crystal; space group; case; functional; result
V2WRh; P4/mmm; on the lattice of Ti2WRh; HSE06; calculated band gap Eg 0.00 eV
Y₃GaSe₂; Immm; ε_biax = -1% in the (001) plane; PBEsol; lowest zone-centre optic mode frequency (negative when imaginary) 88.90 cm-1